DFT results

Q: What does r2SCANh give for HoO9Ta3 in P21/m, no. 11 (remark: 4f moments left out)?
A: The magnetic moment is 0.0 μ_B/atom.

Task: estimate the DFT-r2SCAN result for Sc2Al in P63/mmc.
Answer: magnetic moment 0.3 μ_B/atom

Task: estimate the DFT-r2SCAN result for LiN2Ti3 in P63/mmc, no. 194.
Answer: magnetic moment 0.0 μ_B/atom

Task: estimate the DFT-r2SCAN result for OsSbSe in P21/c, no. 14.
Answer: magnetic moment 0.0 μ_B/atom

Q: What does DFT-r2SCAN give for PTeO5 in Pnma?
A: The magnetic moment is 0.0 μ_B/atom.

Task: estimate the r2SCAN+rVV10 result for rhombohedral gallium(III) fluoride.
Answer: magnetic moment 0.0 μ_B/atom

Task: estimate the DFT-r2SCAN result for Ru5V4Zn in P4/mmm, no. 123 (remark: the magnetic order is undecided).
Answer: magnetic moment 0.2 μ_B/atom

Task: estimate the DFT-r2SCAN result for AlFe8Mg3 in P3m1, no. 156.
Answer: magnetic moment 1.6 μ_B/atom

Task: estimate the r2SCAN+rVV10 result for KPr3Se4 in P63/mmc, no. 194 (remark: 4f moments left out).
Answer: magnetic moment 0.0 μ_B/atom

Task: estimate the r2SCAN+rVV10 result for strontium yttrium tantalate in I4/m, no. 87.
Answer: magnetic moment 0.0 μ_B/atom

Task: estimate the r2SCAN+rVV10 result for SrP6N12H4 in Cmce.
Answer: magnetic moment 0.0 μ_B/atom

Q: What does DFT-HSE06 give for AgHgSe3Tl in Cm, no. 8?
A: The magnetic moment is 0.0 μ_B/atom.

Q: What does DFT-HSE06 give for ThHf2N4 in Cmcm?
A: The magnetic moment is 0.0 μ_B/atom.

Task: estimate the r2SCAN+rVV10 result for dysprosium trichloride in C2/m, no. 12 (remark: 4f moments left out).
Answer: magnetic moment 0.0 μ_B/atom

Task: estimate the DFT-r2SCAN result for ErTb6Te8 in Fm-3m, no. 225 (remark: 4f moments left out).
Answer: magnetic moment 0.0 μ_B/atom

Q: What does DFT-PBEsol give for rock-salt scandium monoarsenide in Fm-3m, no. 225?
A: The magnetic moment is 0.0 μ_B/atom.

Q: What does DFT-r2SCAN give for monoclinic zirconium(IV) oxide in P21/c, no. 14?
A: The magnetic moment is 0.0 μ_B/atom.

Task: estimate the r2SCANh result for N2TeTh2 in I4/mmm, no. 139.
Answer: magnetic moment 0.0 μ_B/atom

Task: estimate the DFT-r2SCAN result for Bi3InO16Ta4 in P2, no. 3.
Answer: magnetic moment 0.0 μ_B/atom

Task: estimate the DFT-r2SCAN result for Ni5Ru2 in C2/c, no. 15 (remark: the magnetic order is undecided).
Answer: magnetic moment 0.6 μ_B/atom

Task: estimate the DFT-r2SCAN result for L12 Ir3Ti in Pm-3m, no. 221.
Answer: magnetic moment 0.0 μ_B/atom

Task: estimate the DFT-r2SCAN result for Ni5YZn7 in Imm2, no. 44.
Answer: magnetic moment 0.0 μ_B/atom

Task: estimate the revTPSS result for C15b Laves phase CaMgNi4.
Answer: magnetic moment 0.0 μ_B/atom

Q: What does r2SCANh give for BaO12Sr3Ti4 in I4mm, no. 107?
A: The magnetic moment is 0.0 μ_B/atom.